Calculated properties

Be on Ru's site in amorphous Ru72B28, mean over sites / DFT (r2SCAN) (remark: this method missed its lab check; a learned potential made the glass; sites were chosen for an easy hop of the host's atom) / activation energy of the vacancy hop relative to Ru's own (barrier difference less binding): -0.11 eV
Ag on Ru's site in amorphous Ru50Ti50, mean over sites / PBEsol on r2SCAN geometries (remark: the same calculation in r2SCAN missed its lab check; a learned potential made the glass; only 2 sites gave a value; sites were chosen for an easy hop of the host's atom) / activation energy of the vacancy hop relative to Ru's own (barrier difference less binding): -0.45 eV
Hf_Ru substitutional defect in amorphous Ru70Ta30, mean over sites / PBEsol on r2SCAN geometries (remark: the same calculation in r2SCAN missed its lab check; a learned potential made the glass; some hops differ from the host atom's; only 2 sites gave a value; sites were chosen for an easy hop of the host's atom) / activation energy of the vacancy hop relative to Ru's own (barrier difference less binding): -1.22 eV
Y on Ru's site in amorphous Ru70Ta30, mean over sites / RPBE on r2SCAN geometries (remark: the same calculation in r2SCAN missed its lab check; a learned potential made the glass; some hops differ from the host atom's; only 1 site gave a value; sites were chosen for an easy hop of the host's atom) / activation energy of the vacancy hop relative to Ru's own (barrier difference less binding): -2.24 eV